First-principles data

Formula, Symmetry, Case, Theory, E_surf [J m⁻²]
B20 PdAl(210), -, -, DFT-r2SCAN, 1.8
pseudowollastonite (CaSiO3), "C2/c, no. 15", (112) surface plane, r²SCAN+rVV10, 1.0
A15 Nb3Bi(110), -, -, DFT-r2SCAN, 1.9
Sr3(BO3)P(11-24), "P63/mmc, no. 194", -, r²SCAN+rVV10, 1.0
ScPdSi, Pnma, (112) surface, DFT-r2SCAN, 1.6
Sb3AsTe6(20-3), "P21/m, no. 11", -, r²SCAN+D4, 0.2
intermetallic Ti7Al6(11-20), "R-3m, no. 166", -, DFT-r2SCAN, 1.8
Li2Tl2GeTe4(010), "Ibam, no. 72", -, r²SCAN+rVV10, 0.2